DFT results

Task: estimate the HSE06 result for PbCd₂SeS₂ in Cm (remark: doubtful: it includes the strain energy of another functional's geometry).
Answer: energy relative to the composition-weighted average of PbCd₂S₃ and PbCd₂Se₃ in their Imm2 forms 0.276 meV per atom